Computed values

hafnium metal (Hf) [No. 194], diffusion of interstitial Fe
functional: RPBE on r²SCAN geometries
remark: not checked against measurements; activation energies built on it missed their lab check
migration barrier Em (∥ [001]): 0.19 eV
migration barrier in all three dimensions: 0.39 eV

a-HfF4, ligand transfer F* + Ga(CH3)3 → CH3* + GaF(CH3)2, which hands CH3 to a top Hf atom (originally bonded to 6 F), cell area 1.39 nm²
functional: rev-vdW-DF2//r²SCAN+rVV10
remark: not checked against measurements; one site of one small amorphous model
initial-state adsorption energy E_ads (negative values indicate binding): -0.69 eV
energy change of reaction, separated reactants to products after desorption: 0.89 eV
energy change from the separated reactants to the products as adsorbed, desorption not included: -0.70 eV
E_des(product): 1.59 eV

fluorinated monoclinic HfO2(001), with 7.6 bridging F per nm², C atom (bonded to H, N and C; one of 2 alike) of intact adsorbed pyridine, coverage 0.95 per nm²
functional: r²SCAN+rVV10
remark: one of several forms of this termination; the surface is metastable, as it has a lower form
r(C-H): 1.08 Å
r(C-N): 1.34 Å
length of the C–C bond: 1.38 Å
perpendicular height above the outermost heavy atom of the adsorbate-free substrate: 1.5 Å

reaction Cu(hfac)(vtms)* → Cu(CF3C(O)CC(CF3)O)(vtms)* + H* on Al-terminated θ-CuAl2(001) precovered with 13.7 H per nm², 1.83 nm² cell, hfac: hexafluoroacetylacetonate, vtms: vinyltrimethylsilane, SiC5H12
functional: harmonic transition-state theory on RPBE//rev-vdW-DF2
remark: the barrier may be far too high, as the path may not begin at the reactant's lowest pose; the surface itself rearranges; the layer rearranges into a higher form than its reference, and a lower one may exist; may include a further rebuilding of the surface; may be too fast, as any rise to the separated fragments isn't counted
log10 of the reactive sticking coefficient at 300 °C, neglecting site blocking by the layer: -35.0

gas-phase reaction Hf(MeCp)2(CH3)2 + cyclo[CH2SiH2CH2SiH2] → Hf(CH2SiH2CH2SiH2(cyclo[CHCHCHCHC(CH3)]))(MeCp)(CH3)2, second reactant: a molecular model of a carbosilane ring of two Si; surface modeled: a low-k organosilicate
functional: ωB97X-D3(BJ)
remark: another of the model's groups binds in the highest saddle, which may lie too low
S(TS) − S(separated reactants) at 298 K and 1 bar on the singlet spin surface: -203.4 J/(mol K)
ZPE contribution to ΔH‡ relative to the separated reactants on the singlet surface: 7.6 kJ/mol

sapphire (aluminum(III) oxide), Cl–Zn defect pair (Cl_O–Zn_Al), lowest-energy configuration for each charge state
functional: HSE
remark: not checked against measurements
charge-state transition level (0/+) referenced to the VBM: 0.79 eV
pressure coefficient of the (+1/0) charge transition level with respect to the valence band edge: -9 meV/GPa
shift per unit pressure of the (+1/0) trap depth measured from the conduction band edge, EC − ET: 60 meV/GPa

one additional Ir atom in an amorphous borosilicate network with four B atoms per 15 Si atoms, in charge state 0, mean value across supercells
functional: r²SCAN
remark: the glass is a bond-switching model
QTAIM charge of Ir at the transition state of migration: -0.04 e
net spin moment at the migration saddle point: 1 μ_B
d_min(Ir–X), X = any atom, migration saddle point: 1.94 Å
transition-state strain energy of the glass matrix for migration: 4.13 eV

m-zirconium(IV) oxide, C–Cl defect pair (C_O–Cl_O), lowest-energy configuration for each charge state
functional: DD-r²SCAN
remark: not checked against measurements
lowest of the three principal elastic dipole components, charge -1, Fermi level pinned to the VBM (positive = lattice dilation): 10.2 eV
P2 (principal elastic dipole components ordered P1 ≤ P2 ≤ P3, positive = expansive), q = -1, EF = E_VBM: 26.8 eV
largest principal elastic dipole component, q = -1, Fermi level referenced to and set at the VBM (positive sign for lattice dilation): 33.8 eV

alpha-quartz silicon(IV) oxide [No. 154], C–K defect pair (C_O–K_i), M_tot = 2 μ_B at q = +1, M_tot = 1 μ_B at q = 0, metastable state at q = 0
functional: HISS
remark: such values missed their lab check
PL FWHM (0 K, electron capture, initial charge +1): 0.59 eV
PL band width W(0 K) for hole capture by the 0 state: 0.62 eV

amorphous InGaO_x (In/Ga = 1/5), In atom (bonded to 5 O; to 6 O without the defect; 2.41 Å from the defect) at an O vacancy (charge 0; the missing O was bonded to 1 In and 2 Ga; nearest metals Ga at 1.3 Å, Ga at 1.8 Å, In at 2.4 Å, Ga at 3.3 Å and Ga at 3.6 Å)
functional: LAK on r²SCAN geometries
remark: such values missed their lab check, which had only other elements; a learned potential made the glass
¹¹⁵In C_Q: -244 MHz

transition-state structure for F diffusing into the Cu(110) slab, fluorine at 1.8 atoms/nm², between the lowest-energy surface site and the lowest-energy site 2.15–4.3 Å deep
functional: rev-vdW-DF2
remark: a whole plane shifted sideways, so it may depend on the slab's size; the saddle leads to a state with a displaced host atom
h_F above the clean-surface top atomic plane: -2.75 Å
r(F–nearest Cu): 2.11 Å
q_Bader(F): -0.75 e

La on Ti's site in a stack of amorphous Al2O3 between TiN(001) electrodes with 5.2 more O per nm², 1.4 Å from the electrode's outer plane at interface 1, at a site bonded to 5 N + 1 O, 8.6×10¹³ per cm²
functional: GGA-PBEsol
remark: one site in one model; the defect moves or rebonds away from this site
Bader effective charge of the La atom (negative = electrons gained): 2.01 e

the reaction Ru(PhEt)(chd)* + O* → Ru(PhEt)* + cyclo[CH(O)CH2CH2CHCHCH]* on Ru(10-11), PhEt: ethylbenzene, chd: 1,3-cyclohexadiene
functional: harmonic transition-state theory on r²SCAN+rVV10//rev-vdW-DF2
remark: the same calculation in rev-vdW-DF2 missed its lab check on barriers; a lower path, on which other bonds change too, may exist; the path's real top is probably higher; only an estimate, as no saddle converged
log10(k_rev/s⁻¹) at 300 °C, per site at unit coverages: -43.2

CuAu-I ordered InGaAs2, Si–vacancy defect pair (Si_Ga–V_As), In and Ga in alternate (001) planes (the real alloy is mostly random), charge 0, Cs symmetry, local vibrational mode: the 2nd highest of 3
functional: PBEsol at r²SCAN's lattice
harmonic frequency calculated in the 64-atom host supercell with one k-point: 291 cm⁻¹

reaction Ni(tmeda)Cl2* + H* → Ni(tmeda)Cl* + HCl* on Ni/Si-terminated NiSi(111) precovered with 2.6 H per nm², 1.54 nm² cell, tmeda: tetramethylethylenediamine
functional: harmonic transition-state theory on rev-vdW-DF2
remark: this method missed its lab check on clean surfaces' barriers; an adsorbed state may be short-lived; the layer rearranges into a higher form than its reference, and a lower one may exist; may be too fast, as any rise to the separated fragments isn't counted
log10(kf/s⁻¹) at 200 °C, per site at unit coverages: 0.7
log10(kf/s⁻¹) at 300 °C, per site at unit coverages: 2.9
log10(kf/s⁻¹) at 400 °C, per site at unit coverages: 4.5

diffusion of the interstitial N along the (211) twin boundary in C11b MoSi2
functional: RPBE
remark: not checked against measurements
ΔEm ([1-20]): 0.86 eV
ΔEm ([21-5]): 0.86 eV
lowest-direction migration energy relative to bulk: -0.01 eV
migration barrier in the easiest direction minus the bulk's, plus the segregation energy: -1.97 eV

superlattice built from repeated rutile TiO2/ZrO2 (101) bilayers, P21/c phase, 3/1 stacking of cation planes, no applied stress, in the undistorted rutile frame
functional: DFT-LDA
remark: the same calculation in PBEsol on the r2SCAN+rVV10 structure missed its lab check; the rutile cell can't hold a distortion that may lower it
ε∞ along a: 6.61
high-frequency relative permittivity ε∞ in the b direction: 6.75
ε∞ (E ∥ c): 7.68

Si–O bond cleavage in Si(OH)2F-OSi(OH)3 (SiO2 cluster model) by HF2⁻ and NH4⁺ in aqueous solution, explicit solvation by 3 extra waters, 1 molar etchant in preassociated form, associative channel
functional: PBE0-D3(BJ)/SMD//B3LYP-D4
remark: this method missed its lab check
Gibbs free energy of the reactant complex relative to the separated reactants at 25 °C: -2.9 kJ/mol

a single P adatom on Os(0001)
functional: GGA-PBEsol
remark: not checked against measurements
adatom binding energy relative to the free atom (negative = bound): -6.105 eV

HI adsorbed on the Ir(111) surface precovered with 5.8 × 10^14 I atoms/cm², A = 1.03 nm²
functional: rev-vdW-DF2
closest H(ads)–Ir(surf) contact: 1.71 Å
I–H bond length in the adsorbate: 2.10 Å

dissociation of adsorbed Ni(CH2CHCH2) into adsorbed Ni and adsorbed CH2CHCH2 on the Al-terminated Ni2Al3(10-11) surface
functional: rev-vdW-DF2
remark: this method missed its lab check
ETS − EIS, with the adsorbed reactant as initial state: 0.85 eV

diamond cubic elemental silicon [No. 227], Bi–Zn defect pair (Bi_Si–Zn_Si), charge 0, spin 1/2, about Cs symmetry, nucleus: Si with 4 Si at 2.36 Å, 3.75 Å from the atom with the most spin, mean of 2 alike
functional: r²SCAN on HSE06 geometries
remark: probably depends on the cell's size
net spin within the atom's Voronoi cell: 0.026 electrons

amorphous In-Ga oxide (In:Ga = 1:1), 11 O atoms (those within 4 Å of the defect) at an O vacancy holding one H (charge -1; as H on metal; the missing O was bonded to 2 In and 1 Ga; nearest metals Ga at 1.9 Å, In at 2.3 Å, In at 2.5 Å, In at 3.6 Å and Ga at 3.7 Å)
functional: r²SCAN
remark: not checked against measurements; a learned potential made the glass; it may ionize in a larger cell; metals trap two of the electrons, and in HSE06 such forms are almost never as stable as charge +1; without the cell's charged background, about 0.2 eV higher per unit of positive charge
mean O 1s binding energy shift in the initial-state approximation, relative to the same atoms without the defect: -0.10 eV

interstitial H in amorphous In-Hf-Zn oxide (In:Hf:Zn = 3:1:2), charge +1, as a hydroxyl whose O is bonded to In at 2.12 Å, Zn at 2.27 Å, Hf at 2.33 Å, with the next O 1.58 Å from H
functional: r²SCAN
remark: a learned potential made the glass; this method's wavenumbers just missed their lab check
ν_O-H (harmonic): 2814 cm⁻¹
oxygen–hydrogen bond length: 1.010 Å
net Bader charge of H: 0.61 e